Task: estimate the r2SCAN+rVV10 result for C13H10N4S (space group C2/c).
Answer: electrons per atom (filled shells, C 2p) 2.7, band centre from the valence band top (filled shells, C 2p) -5.48 eV, electrons per atom (filled shells, H 1s) 0.7, band centre from the valence band top (filled shells, H 1s) -6.48 eV, electrons per atom (filled shells, N 2p) 2.7 and band centre from the valence band top (filled shells, N 2p) -5.75 eV

Q: What does r2SCAN give for Y2Pd9Sb3 (space group C2/c)?
A: The electrons per atom (filled shells, Sb 5p) is 3.4 and the band centre from the Fermi level (filled shells, Sb 5p) is -4.39 eV.

Task: estimate the r2SCAN result for Sc2GaGe2 (space group Immm).
Answer: electrons per atom (filled shells, Sc 3d) 1.9, band centre from the Fermi level (filled shells, Sc 3d) -1.70 eV, electrons per atom (filled shells, Ga 4s) 1.1, band centre from the Fermi level (filled shells, Ga 4s) -6.53 eV, electrons per atom (filled shells, Ga 4p) 2.3 and band centre from the Fermi level (filled shells, Ga 4p) -3.67 eV

Q: What does r2SCAN give for Ti3Pt2Ga3 (space group P-62m)?
A: The electrons per atom (filled shells, Ti 3d) is 2.9, the band centre from the Fermi level (filled shells, Ti 3d) is -2.21 eV, the electrons per atom (filled shells, Pt 5d) is 8.8, the band centre from the Fermi level (filled shells, Pt 5d) is -4.42 eV, the electrons per atom (filled shells, Ga 4s) is 1.2 and the band centre from the Fermi level (filled shells, Ga 4s) is -6.57 eV.

Q: What does r2SCAN give for Gd3Y13O24 (space group C2)?
A: The electrons per atom (filled shells, Gd 5d) is 1.2, the band centre from the valence band top (filled shells, Gd 5d) is -2.03 eV, the electrons per atom (filled shells, Gd 4f) is 7.1, the band centre from the valence band top (filled shells, Gd 4f) is -1.75 eV, the electrons per atom (filled shells, Y 4d) is 1.2 and the band centre from the valence band top (filled shells, Y 4d) is -2.01 eV.

Task: estimate the r2SCAN+rVV10 result for Ba4Sb2O (space group I4mm).
Answer: electrons per atom (filled shells, Ba 5p) 5.9, band centre from the valence band top (filled shells, Ba 5p) -13.35 eV, electrons per atom (filled shells, Sb 5s) 1.8, band centre from the valence band top (filled shells, Sb 5s) -7.79 eV, electrons per atom (filled shells, Sb 5p) 4.9 and band centre from the valence band top (filled shells, Sb 5p) -0.98 eV

Task: estimate the r2SCAN+rVV10 result for C14H18F6N2O2 (space group P-1).
Answer: electrons per atom (filled shells, C 2p) 2.6, band centre from the valence band top (filled shells, C 2p) -4.85 eV, electrons per atom (filled shells, H 1s) 0.7, band centre from the valence band top (filled shells, H 1s) -4.64 eV, electrons per atom (filled shells, O 2p) 4.6 and band centre from the valence band top (filled shells, O 2p) -2.76 eV

Task: estimate the r2SCAN result for Ca5Rh2Sn (space group I4/mcm).
Answer: electrons per atom (filled shells, Rh 4d) 9.0, band centre from the Fermi level (filled shells, Rh 4d) -1.56 eV, electrons per atom (filled shells, Sn 5s) 1.7, band centre from the Fermi level (filled shells, Sn 5s) -6.92 eV, electrons per atom (filled shells, Sn 5p) 4.3 and band centre from the Fermi level (filled shells, Sn 5p) -1.34 eV

Task: estimate the r2SCAN result for FeRh4Ga3 (space group P4/mmm).
Answer: electrons per atom (filled shells, Ga 4p) 2.1 and band centre from the Fermi level (filled shells, Ga 4p) -4.68 eV

Task: estimate the r2SCAN result for BiRuS (space group P21/c).
Answer: electrons per atom (filled shells, Bi 6s) 1.8, band centre from the valence band top (filled shells, Bi 6s) -10.90 eV, electrons per atom (filled shells, Bi 6p) 3.0, band centre from the valence band top (filled shells, Bi 6p) -3.01 eV, electrons per atom (filled shells, Ru 4d) 7.3 and band centre from the valence band top (filled shells, Ru 4d) -2.35 eV

Task: estimate the r2SCAN+rVV10 result for AsTe2 (space group P-3m1).
Answer: electrons per atom (filled shells, Te 5p) 4.0 and band centre from the Fermi level (filled shells, Te 5p) -3.18 eV

Task: estimate the r2SCAN+rVV10 result for Zn3In2Te6 (space group R3).
Answer: electrons per atom (filled shells, Zn 3d) 10, band centre from the valence band top (filled shells, Zn 3d) -6.85 eV, electrons per atom (filled shells, In 5s) 1.1, band centre from the valence band top (filled shells, In 5s) -6.16 eV, electrons per atom (filled shells, In 5p) 1.8 and electrons per atom (filled shells, Te 5s) 1.8